Calculated properties

HSE06 on r2SCAN geometries predicts that an O atom (bonded to 2 Ga and 1 Zn; 3.74 Å from the defect) at an O vacancy holding two H (charge +2; as one H on metal and a hydroxyl; the missing O was bonded to 1 In, 2 Ga and 1 Zn; nearest metals Ga at 1.8 Å, Ga at 2.3 Å, In at 2.4 Å, Zn at 2.8 Å and Ga at 3.4 Å) in amorphous In-Ga-Zn oxide (In:Ga:Zn = 2:3:1) (remark: such values missed their lab check; a learned potential made the glass) has a C_Q(¹⁷O) of 4.71 MHz.
HISS gives V_P close to the coherent In0.5Ga0.5P/GaAs(001) heterointerface, In0.5Ga0.5P strained to GaAs (3.5 Å from interface 1 on the In0.5Ga0.5P side, at a site with 2 Ga and 2 In nearest neighbours) (remark: one site in one model; includes a wider rearrangement of the stack; the same calculation in HSE06 missed its lab check) an effective electron correlation energy, U_eff, of the defect in charge state -1 of 0.34 eV.
B3LYP-D4/C-PCM gives the aqueous cleavage of the Si-Si bond of Si(SiH3)F2-SiH3 (a cluster model of silicon) by water (no further explicit waters, etchant at 1 mol/L, direct path with no adduct) (remark: this method missed its lab check) a free energy rise between the two structures that determine the ωB97M-V barrier (25 °C) of 155.9 kJ mol⁻¹.
HSE06 gives Zn_{Ga}–Zn_{Ga} in gallium nitride (GaN) (charge 0, spin 1, about Cs symmetry, nucleus: Ga with 4 N at 1.92 to 1.96 Å, 3.83 Å from the atom with the most spin) (remark: probably depends on the cell's size; the isotropic part lacks core polarization) a principal value of A(⁶⁹Ga) closest to zero of -37.0 MHz, a gallium-69 hyperfine parameter along the principal axis of second-strongest coupling of -39.1 MHz and a largest-magnitude principal value of the ⁶⁹Ga hyperfine tensor of -40.4 MHz.
LAK on r2SCAN geometries predicts that a Zn atom (bonded to 4 O at 1.95 to 2.06 Å) in In-Zn-O in the amorphous phase (In:Zn at. ratio 1:5) (defect-free quenched configuration #6) (remark: such values missed their lab check; a learned potential made the glass) has a nuclear quadrupole coupling constant C_Q of ⁶⁷Zn of 22.4 MHz.
r²SCAN predicts that Se_{i} in zinc selenide (ZnSe) (ground-state configuration in each charge state) (remark: not checked against measurements) has a lowest principal elastic dipole moment at charge +1 and E_F = E_v (positive sign: defect expands the lattice) of 10.5 eV, a median eigenvalue of P_ij for q = +1 and E_F = E_v (positive = lattice expansion) of 14.2 eV and an elastic dipole tensor, max. principal value (q = +1, E_F at VBM, > 0 for expansion) of 15.8 eV.
HSE06+rVV10 on r2SCAN+rVV10 geometries gives Pb/1H-WSe2 free-standing monolayer with two adjacent top-face Se monovacancies (one Pb atom) (remark: not checked against measurements) an E_b(top→bottom) through the sheet, referenced to the landing site of 6.07 eV and a bottom-to-top penetration barrier (E_b) from the as-landed adsorbed state of 3.76 eV.
LAK on r2SCAN geometries gives an O atom (bonded to 1 Ga and 2 Zn; to 1 Ga and 3 Zn without the defect; 3.77 Å from the defect) at interstitial H (charge -1; as a hydroxyl; nearest metals Zn at 2.4 Å, Zn at 2.4 Å, Zn at 2.4 Å, Zn at 2.7 Å and Ga at 2.9 Å) in Ga-Zn-O in the amorphous phase (Ga:Zn at. ratio 1:2) (remark: such values missed their lab check; a learned potential made the glass; it may ionize in a larger cell; metals trap two of the electrons, and in HSE06 such forms are almost never as stable as charge +1; includes a lasting rearrangement of the glass) a C_Q(¹⁷O) of 3.19 MHz.
r²SCAN predicts that vacancy-mediated Cd diffusion in cubic iridium (Ir) (Fm-3m) (Ir-site substitutional–vacancy pair, vacancy also on the Ir site) (remark: this method missed its lab check on differences between solutes) has an activation energy for diffusion including vacancy formation, thermal equilibrium vacancies of 3.96 eV and an extrinsic diffusion activation energy (fixed vacancy concentration) of 2.30 eV.
r²SCAN predicts that an O atom (bonded to 2 In and 1 Ga; 2.43 Å from the defect) at an O vacancy (charge +2; the missing O was bonded to 4 In; nearest metals In at 1.8 Å, In at 2.3 Å, In at 2.5 Å, In at 2.8 Å and Ga at 3.5 Å) in In-Ga-O in the amorphous phase (In:Ga at. ratio 2:1) (remark: such values missed their lab check; a learned potential made the glass; includes a lasting rearrangement of the glass) has a C_Q(¹⁷O) of 4.40 MHz and an EFG tensor asymmetry of 0.16.
r2SCAN molecular dynamics gives the recoil ejection of F from the surface of fluorinated wurtzite ZnO(0001), with 5.6 bridging F per nm² (individual trajectory of fluorine recoiling perpendicularly outward from 0.01 Å below the slab's highest atom, initial kinetic energy 5.553 eV, 3 F–Zn bonds to the surface, 0 K, 1.08 nm² cell) (remark: the fragment may still share charge with the slab where its flight was stopped) a net upward shift of the fluorine atom 7.32 fs into the trajectory of 0.54 Å, a net upward shift of the fluorine atom 15.45 fs into the trajectory of 1.07 Å, a net upward shift of the fluorine atom 23.26 fs into the trajectory of 1.51 Å, a net upward shift of the fluorine atom 34.26 fs into the trajectory of 2.05 Å and a net upward shift of the fluorine atom 46.98 fs into the trajectory of 2.58 Å.
LAK on r2SCAN geometries gives InAlP2 (P-4m2) containing 1.4×10²¹ Si atoms/cm³ in place of 12.5% of the Al atoms (non-SOC calculation, ordered alloy host at its undoped r2SCAN lattice constants, periodic neutral impurity array) (remark: not checked against measurements) a relative band velocity at E_F (doped/undoped, with the dopant-array band-folding correction) of 0.93, a Fermi-surface spectral weight of the unfolded band of 87 %, a fraction of the band's weight on silicon at the Fermi surface of 9.2 % and a projected weight of the undoped band on the atom to be replaced, at the Fermi surface of 2.8 %.
HSE06 on r2SCAN geometries predicts that a Zn atom (bonded to 5 O; to 4 O without the defect; 2.95 Å from the defect) at an O vacancy holding two H (charge +2; as one H on metal and a hydroxyl; the missing O was bonded to 1 Ga and 3 Zn; nearest metals Ga at 1.7 Å, Zn at 2.1 Å, Zn at 2.1 Å, Zn at 2.3 Å and Zn at 3.4 Å) in amorphous Ga-Zn oxide (Ga:Zn = 1:5) (remark: such values missed their lab check; a learned potential made the glass) has a nuclear quadrupole coupling constant C_Q of ⁶⁷Zn of 22.7 MHz.
r²SCAN gives an O atom (bonded to 3 In and 1 Zn; 3.31 Å from the defect) at an O vacancy with one H 2.5 Å away (charge -1; as H on metal; the missing O was bonded to 4 In; the metals nearest to the vacant site are In at 1.6 Å, In at 1.9 Å, In at 2.4 Å, In at 2.6 Å and Zn at 3.6 Å) in In-Zn-O in the amorphous phase (In:Zn at. ratio 2:1) (remark: not checked against measurements; a learned potential made the glass; it may ionize in a larger cell; metals trap two of the electrons, and in HSE06 such forms are almost never as stable as charge +1; without the cell's charged background, about 0.2 eV higher per unit of positive charge; with the core hole its sign may differ) an initial-state O 1s core-level shift (CLS) from the mean O binding energy in the defect-free film of -0.29 eV and an initial-state O 1s core-level binding energy shift relative to the same atom in the defect-free structure of -0.06 eV.
LAK ΔSCF on r2SCAN geometries gives an In atom (neighbours O at 2.07, 2.08, 2.08, 2.17 and 2.17 Å; nearest metal Ga at 3.08 Å) in In-Ga-O in the amorphous phase (In:Ga at. ratio 1:1) (defect-free quenched configuration #6) (remark: not checked against measurements; a learned potential made the glass) an indium 3d core-level binding energy minus its mean value in the film without defects of 0.08 eV.
RPBE//rev-vdW-DF2 predicts that Co(tmeda)Cl2 adsorbed on Si-terminated CoSi2(111) precovered with 5.4 CH3 per nm² (1.49 nm² cell, tmeda: tetramethylethylenediamine) (remark: the same calculation in rev-vdW-DF2 missed its lab check on clean surfaces; the surface itself rearranges) has a binding energy to the surface (negative if bound) of 0.09 eV.
r²SCAN predicts that Li_{i}–La_{Hf} in monoclinic hafnium oxide (charge state 0) (remark: such values missed their lab check, which had only other elements; the frozen core may make Hf's shifts 10 to 20% too large) has a ΔE_B(Hf 4f) w.r.t. perfect bulk (initial-state approx., 1 atom, 2.7 Å from defect center) of -0.09 eV and a ΔE_B(Hf 4f) w.r.t. perfect bulk (initial-state approx., 1 atom, 2.9 Å from defect center) of 0.03 eV.
r²SCAN predicts that an In atom (bonded to 6 O; 3.95 Å from the defect) at an O vacancy holding two H (charge 0; as two H on metals; the missing O was bonded to 1 In and 2 Ga; nearest metals Ga at 2.0 Å, Ga at 2.2 Å, In at 2.7 Å, In at 3.4 Å and In at 3.6 Å) in a-InGaZnO (In:Ga:Zn = 3:1:1) (remark: not checked against measurements; a learned potential made the glass; with the core hole its sign may differ) has an initial-state In 1s core-level shift (CLS) from the mean In binding energy in the defect-free film of -0.10 eV and an initial-state In 1s core-level binding energy shift relative to the same atom in the defect-free structure of 0.11 eV.
HSE06+D3(BJ) gives an O vacancy near the interface of amorphous HfO2 on monolayer WS2 (6.1 Å into the amorphous HfO2 from interface 2, at a site bonded to 3 Hf, Fermi level at the VBM of monolayer WS2, against O2 molecules) (remark: one site in one model; not checked against measurements) a ΔE_f, charge state +1 of 3.79 eV and a ΔE_f, charge state 0 of 6.42 eV.
PBEsol on HSE06 geometries gives P_{In} in indium phosphide (InP) (charge +1, spin 1/2, about C3v symmetry, nucleus: In with 4 P at 2.54 to 2.65 Å, 4.8 Å from the atom with the most spin, mean of 6 alike) (remark: its structure isn't quite that of the measured centre) a spin density integrated over the atom's Voronoi cell of 0.002 electrons.
HSE06 gives Ag_{Ga} in gallium arsenide (GaAs) (charge -1, spin 1/2, about C1 symmetry, nucleus: As with 4 Ga at 2.46 to 2.47 Å, 3.96 Å from the atom with the most spin) (remark: sensitive to the k-mesh; the isotropic part lacks core polarization; in a test radical the isotropic part was over 25% off the all-electron value) a ⁷⁵As isotropic hyperfine coupling constant a_iso of 25.0 MHz and an axial hyperfine interaction parameter b for ⁷⁵As (where A∥ = a + 2b) of 17.2 MHz.
PBEsol on HSE06 geometries gives Ge on Al's site next to Ge on Al's site in alpha-Al2O3 (R-3c) (charge +1, spin 1/2, about C3 symmetry, nucleus: Al with 6 O at 1.83 to 2.00 Å, 3.4 Å from the atom with the most spin, mean of 3 alike) (remark: this charge is never the stable one; the sign means little, as η is near 1) a quadrupole coupling constant C_Q(²⁷Al) of -2.88 MHz.
r2SCAN+rVV10 gives a single Sn adatom on θ-TaN(0001) where NH fills every position of the next N (remark: this method missed its lab check on barriers; the program warned about an electronic state; the slab's magnetism may be an artefact; an idealized termination) a hopping barrier along the easiest diffusion direction of 0.507 eV.
detailed balance with unit sticking on rev-vdW-DF2 gives cyclo[CH(SiI3)CHCHCHCH](ads) on Mo5Si3(110), Si-terminated (remark: this method missed its lab check on binding energies; some starts fell apart, so it may be short-lived) a lg(k_des/s⁻¹) at T = 200 °C of 0.8, a lg(k_des/s⁻¹) at T = 300 °C of 4.2 and a lg(k_des/s⁻¹) at T = 400 °C of 6.5.
r2SCAN+rVV10//rev-vdW-DF2 predicts that scission of a ring bond in cyclo[C(CH3)(NCH3)N(CH3)SiH]*, yielding SiHC(CH3)(NCH3)2*, on Co(0001) (remark: the same calculation in rev-vdW-DF2 missed its lab check; the barrier may be far too high, as the path may not begin at the reactant's lowest pose; only an estimate, as no saddle converged) has an activation energy (E_a) relative to the adsorbed reactant state of 2.82 eV.
harmonic transition-state theory on rev-vdW-DF2 predicts that the reaction BH3* → BH2* + H* on Rh(100) (remark: this method missed its lab check on barriers) has a lg(k_fwd/s⁻¹) at 200 °C of 13.0, a lg(k_fwd/s⁻¹) at 300 °C of 13.1, a lg(k_fwd/s⁻¹) at 400 °C of 13.1, a lg(k_rev/s⁻¹) at 300 °C, site-normalised, unit coverages of 8.4 and a log10 of the probability of reaction per surface impingement from the gas at 300 °C of 0.0.
r2SCAN+rVV10//rev-vdW-DF2 gives the reaction MoO2(acac)2* + H* → MoO2(acac)* + Hacac* on Mo(110) precovered with 4.6 H per nm² (1.75 nm² cell, Hacac: acetylacetone (enol), acac: acetylacetonate) (remark: the same calculation in rev-vdW-DF2 missed its lab check on clean surfaces' barriers; an adsorbed state may be short-lived; the barrier may be too high, as the path starts above the reactants' lowest state; the barrier may be too low, as DFT didn't follow the whole path; a lower path may have been missed; only an estimate, as no saddle converged) an E_a relative to separately adsorbed reactants of 2.27 eV.
r2SCAN-D4//ωB97X-D3(BJ) gives the gas-phase ion-pair formation e⁻ + Cu(MeCp)2 → Cu(MeCp)⁺ + MeCp⁻ + e⁻ (remark: not checked against measurements) a thermochemical reaction threshold ΔE(0 K) of 8.11 eV.
RPBE predicts that an O vacancy near the interface of SiO2 on the polar faces of 4H-SiC (1.2 Å into the amorphous SiO2 from interface 2, the C face, (000-1), of 4H-SiC against SiO2, total charge 0, reaction: among the atoms of Si-Si + H2, a step that breaks H-H and forms Si-H and Si-H) (remark: one path at one site in one model; not checked against measurements) has an E_FS − E_IS of -1.43 eV.
harmonic transition-state theory on r2SCAN+rVV10//rev-vdW-DF2 gives the reaction (Cp)* → cyclo[CCHCHCHCH]* + H* on Si-terminated PtSi(011) (axes b < a < c) precovered with 15.8 Si per nm² (1.58 nm² cell) (remark: the same calculation in rev-vdW-DF2 missed its lab check on clean surfaces' barriers; the surface itself rearranges; the layer rearranges into a lower form than its reference; an adsorbed state may be short-lived; the search may have missed a lower arrangement of the layer) a lg(k_rev/s⁻¹) at 300 °C, site-normalised, unit coverages of -0.4.
RPBE//r2SCAN+rVV10 gives the etch step *OH + *OH → *O + H2O(g) (H2O forming from OH and a neighbouring OH; once the site has reacted with 2 HBr) on bare (111) surface of cubic bixbyite In2O3 (1.78 nm² supercell) (remark: not checked against measurements; a better way to the gas may need less; the initial surface may have a lower form) an effective activation energy E_a,eff (largest rise from any state to any subsequent state, desorption included) of 1.89 eV.
r2SCAN+rVV10 gives antipolar orthorhombic (Pbca) ZrO2 doped with 12.5 cat.% Ga, charge-compensated by oxygen vacancies on 3.12% of the O sites (film constrained in plane to the (001) net of the polar phase, biaxially strained by -2%, own lowest-energy orientation, alloy modeled by one Zr28Ga4O62 SQS) a mean q_B(Ga) of 2.00 e, a mean q_B(Zr) of 2.68 e and a mean q_B(O) of -1.34 e.